crystal	space group	case	method	remark	result	experiment
CsKRbIrH6	F-43m	-	r²SCAN+D3(BJ)-ATM	doubtful: the cell and its end members may not have kept one structure	energy of mixing from Cs2RbIrH6 and K2RbIrH6 in the Fm-3m structure 9.278 meV/atom	-
Y-Rh compound Y2Rh	Fm-3m	-	PBEsol	-	volume 25.3 Å³ per atom	-
beryllium mercury cadmium sulfide BeHgCd2S4	R3m	same cell size and shape as BeHgZn2S4	r²SCAN+rVV10+SOC	-	calculated band gap 1.51 eV	-
Zr2TaNbO8F2	P2	biaxially strained by +1.5% in the (001) plane	HSE06	-	lattice constant a 6.292 Å; lattice constant b 4.184 Å; lattice constant c 7.168 Å; density 5.476 g/cm³; mean distance to the nearest neighbour 1.946 Å; shortest distance from Zr to its first shell of neighbours 2.035 Å	-
barium gold tin germanide BaAuSn2Ge	I4mm	-	LDA	-	formation energy -0.56 eV per atom	-
Al3NP2	P6_3mc	-	PET-OMAD-S (machine-learned potential)	without LO-TO splitting	highest zone-center phonon 702 cm⁻¹	-
PtSnSeS2	C2/m	(010) biaxial strain, ε_∥ = -2.25%, ε_⊥ = 0	HSE06	-	calculated smallest direct gap 2.026 eV	-
Pd-Pt-Ag-Ga compound PdPtAgGa	I4/mmm	biaxially strained by +1% in the (001) plane	PBEsol	-	volume 15.1 Å³ per atom	-
In2Ga4AsN3Sb2	P1	-	HSE06	doubtful: it includes the strain energy of another functional's geometry	formation energy -0.03 eV per atom	-
copper zirconium antimonide CuZr2Sb3	P-4m2	-	HSE06	-	calculated band gap 0.00 eV	-
Sc4Ti2MgZnN2	I4/mmm	-	LDA	doubtful: the cell and its end members may not have kept one structure	energy of mixing from Sc2TiZnN and Sc2TiMgN in the P4/mmm structure 11.90 meV/atom	-
magnesium cadmium zinc oxide MgCdZnO3	Cm	-	mTASK	doubtful	hole mass (harmonic mean over directions) 0.922 m_e	-
beta-MoB	Cmcm	(001) biaxial strain, ε_∥ = +1.6%, ε_⊥ = 0	MACE-MPA-0 (machine-learned potential)	-	lowest optical phonon at the zone centre (negative if imaginary) 144.0 cm⁻¹	-
Tl2InH3F6	C2/m	-	LDA	doubtful: it includes the strain energy of another functional's geometry	energy of mixing from TlHF2 and InHF2 in the R-3m structure -0.387 meV/atom	-
calcium aluminum oxide Ca3AlO	Pm-3m	same cell size and shape as Ca3InO	HSE06	-	calculated band gap 0.00 eV	-
gamma-Nb4N3	I4/mmm	-	PBEsol	-	phonon-limited resistivity at 300 K 27.3 μΩ cm	NbN0.75 (alloy): resistivity = 109 μΩ cm (300 K)
B2 CoAl	Pm-3m	-	PBEsol	-	density of states within about 0.2 eV of the Fermi level 0.484 states/eV per atom; mean Fermi velocity 3.105 10⁵ m/s	-
SrPdMg	P-6m2	-	SevenNet-l3i5 (machine-learned potential)	-	formation energy -0.46 eV per atom	-
francium platinum fluoride FrPtF6	R-3m	biaxially strained by +1% in the (0001) plane	vdW-DF-cx	-	density of states within about 0.2 eV of the Fermi level 1.679 states/eV per atom	-
cesium copper rhodium chloride CsCu2RhCl6	R-3	P = 6 GPa	r2SCAN	-	volume 22.7 Å³ per atom	-
GaB4As3PSb	P1	under uniaxial strain of -1.6% in the [100] direction	SG4	-	volume 15.2 Å³ per atom	-
HfZrS3Se	Cm	-	r²SCAN+D3(BJ)-ATM	-	volume 23.5 Å³ per atom	-
Sr-Pd compound SrPd5	P6/mmm	-	HSE06	-	lowest optical phonon at the zone centre (negative if imaginary) 51.05 cm⁻¹	-
tungsten tantalum carbide WTa3C4	Amm2	-	LDA	-	volume 13.3 Å³ per atom	-